Simulation summary

[LDA] ordered Mg0.375Zn0.25Cd0.375Se in Pm, no. 6: harmonic average of the effective mass of holes over crystal directions = 0.296 m_0